Calculated properties

DFT (r2SCAN) gives a neutral antimony-site vacancy (V$_\text{Sb}$) in tetragonal BaMg$_{2}$Sb$_{2}$ (I4/mmm, No. 139) (45-atom cell) a calculated widest gap near the Fermi level of 0.776 eV and a calculated gap between filled and empty levels of 0.000 eV. PET-OMat-S (machine-learned potential) gives monoclinic Ba$_{5}$SrPd$_{4}$Cd$_{4}$ (C2/m, No. 12) a formation energy of -0.44 eV/atom. DFT (r2SCAN) predicts that calcium replacing lanthanum (Ca$_\text{La}$) (18-fold site) in tetragonal La$_{2}$CoPd$_{3}$Ge$_{4}$ (P4mm, No. 99) (1 in 8) has a substitution energy of 0.93 eV. r2SCAN-L predicts that tetragonal rubidium cobalt trifluoride (P4/mmm, No. 123) has a largest spin moment on one atom of 2.676 μB. In the lab, RbCoF3 (phase not stated) shows an ordered moment of 3 μB (for Co, 4.2 K). DFT (r2SCAN) gives cadmium replacing zinc (Cd$_\text{Zn}$) in hexagonal Hf$_{4}$ZnGaN$_{2}$ (P-6m2, No. 187) (1 in 4) a lattice constant a of 3.219 Å, a lattice constant c of 13.91 Å, a mean distance from the doped site to its 12 nearest neighbours of 3.086 Å and a change in volume per atom of 1.083 %. DFT (r2SCAN) gives MnCu3N (Pm-3m) a density of states within about 0.4 eV of the Fermi level of 0.569 states/eV per atom, a spin polarisation near the Fermi level of -34.98 %, a largest spin moment on one atom of 4.127 μB and an energy of mixing from Cu4N and Mn4N in the Pm-3m structure of 194.7 meV/atom. DFT (PBEsol) gives the tetragonal copper aluminium diselenide(101) surface (P4$_{2}$/m, No. 84) (12.5 Å film) an ionization potential of 5.70 eV. r2SCAN+D3(BJ)-ATM+SOC gives triclinic In$_{8}$PCAs$_{6}$ (P1, No. 1) (close pair) (remark: doubtful: it includes the strain energy of another functional's geometry) an interaction energy of the pair (negative for attraction) of 0.056 eV. mBEEF predicts that V substituting for Cr in Cr4AgZnS8 (F-43m) (12.5% V) has a density of states within about 0.4 eV of the Fermi level of 0.255 states/eV per atom, a spin polarisation near the Fermi level of 71.28 %, a net spin moment of the cell of 21.04 μB and a largest spin moment on one atom of 3.033 μB. DFT (PBEsol) predicts that the orthorhombic Y$_{2}$PdGe(010) surface (Amm2, No. 38) (3.9 Å film) has a surface energy of 1.37 J/m2. DFT (PBEsol) predicts that zirconium replacing titanium (Zr$_\text{Ti}$) in L10 titanium monoaluminide (1 in 16) has a substitution energy of 0.05 eV. vdW-DF3-opt1 predicts that the orthorhombic ordered Mg$_{0.75}$Zn$_{0.25}$Ga(100) surface (Immm, No. 71) (7.5 Å film) has a work function of 3.60 eV. HSE12 gives the orthorhombic Mg$_{5}$Rh$_{6}$Cu(001) surface (Immm, No. 71) (13.0 Å film) a work function of 4.29 eV. hybrid DFT (HSE06) gives silver replacing iridium (Ag$_\text{Ir}$) in orthorhombic TiIr$_{2}$Al$_{8}$ (Immm, No. 71) (1 in 6) a density of states within about 0.4 eV of the Fermi level of 0.187 states/eV per atom. DFT (LDA) gives the rhombohedral IrCo$_{3}$Ni(11-20) surface (R3m, No. 160) (3.8 Å film) a work function of 4.42 eV. optB86b-vdW gives the tetragonal NaAlSe$_{2}$(100) surface (I4/mcm, No. 140) (15.1 Å film) a calculated band gap of 2.31 eV. DFT (r2SCAN) predicts that a neutral magnesium-site vacancy (V$_\text{Mg}$) (site 2 of 3) in tetragonal Ba$_{2}$Mg$_{4}$In$_{3}$Ga (P-4m2, No. 115) (30-atom cell) (remark: doubtful: the average over energy may be far from the value at the Fermi level itself, and can even change the other way) has a density of states within about 0.4 eV of the Fermi level of 0.523 states/eV per atom. BEEF-vdW predicts that arsenic replacing oxygen (As$_\text{O}$) in LiNbO3-type nickel titanium oxide (1 in 24) (remark: not the ground state) has a net spin moment of the cell of 14.99 μB and a largest spin moment on one atom of 1.535 μB. DFT (r2SCAN) gives tetragonal Mn$_{2}$Ge (I4/mmm, No. 139) a volume of 15.3 Å³/atom. BEEF-vdW predicts that La2Ir4GaSi3 (C222) has a density of states within about 0.4 eV of the Fermi level of 0.555 states/eV per atom. HISS gives the (100) surface of AgZnVO4 (I-4) (12.6 Å film) a calculated band gap of 4.53 eV. optPBE-vdW predicts that cubic Cs$_{2}$KMoCl$_{6}$ (Fm-3m, No. 225) has a hole mass (harmonic mean over directions) of 3.420 m_e and a largest spin moment on one atom of 2.438 μB. DFT (r2SCAN) gives trigonal Sc$_{3}$Rh$_{2}$PdGa$_{3}$ (P31m, No. 157) a density of states within about 0.4 eV of the Fermi level of 0.641 states/eV per atom. TPSS predicts that monoclinic BaSr$_{2}$Mg$_{2}$As$_{4}$ (C2/m, No. 12) (remark: doubtful: it includes the strain energy of another functional's geometry) has an energy of mixing from Ba3Mg2As4 and Sr3Mg2As4 in the C2/m structure of 20.52 meV/atom.